First-principles data

Crystal, Case, Method, Remark, Reaction barrier with respect to the adsorbed reactant [eV], ΔETS (relative to the separated reactants) [eV], Activation energy of the reverse reaction [eV], Largest cumulative energy rise between any state and a later one on the reaction pathway [eV]
F-covered α-quartz SiO2(0001) at 9.7 F nm⁻², "etch step (*O)2SiF2 + Cl2(g) → (*O)SiClF2 + *OCl (Cl2 breaking the Si-O back bond), surface unit cell of 1.44 nm²", HSE06-D3(BJ)//r²SCAN+rVV10, r2SCAN+rVV10 missed its lab check on barriers; a lower path may exist, 2.97, 2.77, 0.81, 2.97